Calculated properties

Formula; Symmetry; Functional; Result
Y8AsTe4S3; No. 166; r2SCAN+rVV10; "yttrium 4d occupation number per atom 2.2; arsenic 4s occupation number per atom 1.4; DOS-weighted average of E − EF over occupied As 4s states -11.62 eV; arsenic 4p occupation number per atom 3.9; DOS-weighted average of E − EF over occupied As 4p states -3.54 eV; tellurium 5s occupation number per atom 1.6"
Cs3Cd2PaO6; P-3m1; r2SCAN; "in-plane (ab) hole effective mass 1.4 m_0; mh* (∥ c) 6.4 m_0"
Y2ScCu4Si4; No. 71; r2SCAN; average volume per atom 16.2 A^3/atom
Na3MnSiO4(CO3); No. 11; r2SCAN+U; "me* along b 0.57 m_0; effective electron mass in the c direction 13 m_0"